| Formula | Space group | Case | Functional | Result | measured |
|---|---|---|---|---|---|
| monoclinic Be2MnF6 | C2, monoclinic | - | r²SCAN+U | net moment 0.56 μB/atom | - |
| orthorhombic CoAsO4 | Cmcm, orthorhombic | - | r²SCAN+U | energy of formation -1.29 eV/atom | - |
| UNiRuSi2 | P4/nmm | - | DFT (r2SCAN) | shear modulus 74.2 GPa; Young's modulus 193 GPa | - |
| Cs2Mn4SnTe3 | Amm2 | - | r²SCAN+rVV10 | energy of formation -0.65 eV/atom | - |
| monoclinic HgIr2O6 | C2/m, monoclinic | - | DFT (r2SCAN) | largest atomic moment 0.64 μB; magnetisation 0.00 T; lead of parallel spins over the best other order -50 meV per magnetic atom | - |
| Li3CuO2 | Cmme | - | r²SCANh | calculated least direct gap 2.75 eV; density 3.57 g/cm³; energy above competing phases 56 meV/atom | - |
| rhombohedral V4Ir4Be2Ge3 | R3m, rhombohedral | no spin | DFT (r2SCAN) | energy of formation -0.49 eV/atom | - |
| rock-salt LiBr | - | no spin | DFT (r2SCAN) | shear modulus 19 GPa; Young's modulus 45 GPa | LiBr (NaCl structure, Fm-3m): Young's modulus = 37.67 GPa (polycrystal, 298 K, Voigt-Reuss-Hill average of single-crystal constants, from single-crystal elastic constants); LiBr (rock salt, Fm-3m): shear modulus = 14.7 GPa (300 K, Hill average of single-crystal elastic constants, ultrasonic pulse) |
| tetragonal Li4OsO5 | I4/m, tetragonal | - | DFT (r2SCAN) | density 5.78 g/cm³; cohesive energy 4.68 eV/atom | - |
| KFeIO6 | P312 | - | r²SCAN+U | volume 15.1 Å³/atom | - |
| monoclinic LiBe4AlN4 | P2/m, monoclinic | - | hybrid DFT (HSE06) | calculated band gap 5.58 eV | - |
| trigonal TlBeSiF7 | P3m1, trigonal | - | r²SCAN0 | net moment 0.00 μB/atom | - |
| Sr5Cr5O14 | R-3m | - | r²SCAN+U | density 5.07 g/cm³; energy above competing phases 19 meV/atom; states at Fermi level 0.39 per eV per atom | - |
| NaTl-type LiZn | - | - | DFT (r2SCAN) | net moment 0.00 μB/atom | - |
| (110)-oriented cubic YScPd2 surface | Fm-3m, cubic | - | DFT (r2SCAN) | work function 3.28 eV | - |
| hexagonal ZnWO4 | P63mc, hexagonal | - | DFT (PBE) | net moment 0.00 μB/atom | - |
| tetragonal TlPO4 | I-4, tetragonal | - | hybrid DFT (HSE06) | calculated least direct gap 4.38 eV | - |
| orthorhombic SrSO4 | Cmcm, orthorhombic | - | DFT (PBE) | net moment 0.00 μB/atom | - |
| Cs3CoS3 | P63/m | - | DFT (r2SCAN) | lead of parallel spins over the best other order -2 meV per magnetic atom | - |
| orthorhombic ScNiP | Pnma, orthorhombic | H at an interstitial site | DFT (r2SCAN) | binding energy of one added H atom -0.71 eV; volume that one added H atom takes up 2.5 Å³; change of the cell's net moment with one H atom added 0.53 μB | - |
| cubic Na6TiI8 | Fm-3m, cubic | - | DFT (r2SCAN) | density 3.78 g/cm³; energy above competing phases 10 meV/atom; cohesive energy 2.78 eV/atom | - |
| LiNbO3-type PbNiO3 | - | - | r²SCAN+rVV10 | largest atomic moment 1.56 μB; magnetisation 0.00 T; size of the spin polarisation at Fermi level 0.0 %; lead of parallel spins over the best other order -86 meV per magnetic atom | - |
| cubic ZrTl3 | Pm-3m, cubic | - | DFT (r2SCAN) | energy of formation 0.06 eV/atom | - |
| tetragonal Mn2CoPdN | P4/mmm, tetragonal | - | DFT (r2SCAN) | volume 12.1 Å³/atom | - |